Simulation summary

When Ta replacing Nb in L10 NbIr (1 in 16) is calculated with optB88-vdW (remark: doubtful: it includes the strain energy of another functional's geometry), the substitution energy is -0.23 eV. When Sr substituting for Rb in RbGaCr2O8 (space group C2/m) (1 in 4) is calculated with r2SCAN meta-GGA (remark: doubtful), the substitution energy is -2.25 eV.